DFT results

According to SOGGA, a neutral B interstitial defect (B_i) in Cu1 Ge2 Ta1 (space group P4/nmm) (32 atoms per supercell) has a density of states N(E) averaged over approximately EF ± 0.4 eV of 0.286 states/eV per atom.
At the LDA level, Nb3Au (space group Pm-3n) shows a density of states N(E) averaged over approximately EF ± 0.4 eV of 1.179 states/eV per atom.
At the LDA level, Bi5 Se8 (space group F-43m) shows a density of states N(E) averaged over approximately EF ± 0.4 eV of 0.415 states/eV per atom, an arithmetic mean of the Voigt and Reuss shear moduli of 4.28 GPa, a Young's modulus (Voigt–Reuss–Hill average) of 12.29 GPa, a C11 of 37.46 GPa, a C12 of 29.23 GPa and a C44 of 4.40 GPa.
According to r2SCAN, a neutral O interstitial defect (O_i) in Co1 Mo2 Rh5 (space group Amm2) (32 atoms per supercell) has a density of states N(E) averaged over approximately EF ± 0.4 eV of 0.678 states/eV per atom, a spin polarization around the Fermi energy of 1.58 %, a net spin magnetic moment per cell of 7.32 μ_B and a highest spin moment of any atom of 1.759 μ_B.
According to HSE06, a Hg-on-Au substitution (HgAu) (next to 4 In and 4 Sb) in Au3 Bi1 In3 Sb2 (space group P3m1) (site fraction 1/12) has a density of states N(E) averaged over approximately EF ± 0.4 eV of 0.375 states/eV per atom.
At the SG4 level, As3 Y5 (space group P63/mcm) shows a density of states N(E) averaged over approximately EF ± 0.4 eV of 0.725 states/eV per atom.
At the r2SCAN level, Ca1 Hf4 Sb8 Sr3 (space group R-3m) shows a density of states N(E) averaged over approximately EF ± 0.4 eV of 0.189 states/eV per atom and an excess enthalpy over a mechanical mixture of R-3m CaHfSb2 and R-3m SrHfSb2 of 4.279 meV/atom.
At the LAK level, neutral antisite Al on the Ru sublattice (AlRu) in Al1 Ni1 Ru1 Ti1 (space group F-43m) (32 atoms per supercell) shows a density of states N(E) averaged over approximately EF ± 0.4 eV of 0.650 states/eV per atom.
According to PBEsol, a neutral Si-on-Ge antisite (site 4 of 4) in SnSiGe2 (space group P3m1) (32-atom cell) has a density of states N(E) averaged over approximately EF ± 0.4 eV of 0.198 states/eV per atom.
According to PBEsol, neutral antisite Fe on the Co sublattice (FeCo) in Co1 Fe1 Ga1 (space group I4mm) (27 atoms per supercell) has a density of states N(E) averaged over approximately EF ± 0.4 eV of 0.737 states/eV per atom, a spin polarization around the Fermi energy of -37.64 %, a net spin magnetic moment per cell of 31.28 μ_B and a highest spin moment of any atom of 2.248 μ_B.
At the PBEsol level, a Sc-on-Hf substitution (ScHf) in Hf1 Ni1 Pt2 (space group P4/mmm) (site fraction 1/8) (remark: doubtful) shows a density of states N(E) averaged over approximately EF ± 0.4 eV of 0.232 states/eV per atom.
At the r2SCAN level, Ni3 Si2 Sr1 (space group P63/mmc) shows a density of states N(E) averaged over approximately EF ± 0.4 eV of 0.449 states/eV per atom.
At the HSE06 level, a Ta-on-Zr substitution (TaZr) in Ag1 S4 Zr2 (space group I41/amd) (site fraction 1/8) shows a density of states N(E) averaged over approximately EF ± 0.4 eV of 0.197 states/eV per atom.
At the HISS level, a neutral Ge self-interstitial (Ge_i) in Ge1 In1 Na1 (space group F-43m) (24 atoms per supercell) shows a density of states N(E) averaged over approximately EF ± 0.4 eV of 0.173 states/eV per atom.
According to PBEsol, a P-on-N substitution (PN) (4-fold site) in Ba5 F2 N4 Ta1 (space group Cm) (site fraction 1/12) (remark: doubtful: it relaxed to a cell whose proportions differ from the given one's by over 8%) has a density of states N(E) averaged over approximately EF ± 0.4 eV of 0.301 states/eV per atom.
According to r2SCAN, Mn22AuC6 (space group R3m) (remark: doubtful) has a density of states N(E) averaged over approximately EF ± 0.4 eV of 0.712 states/eV per atom, a spin polarization around the Fermi energy of -6.93 % and a highest spin moment of any atom of 3.161 μ_B.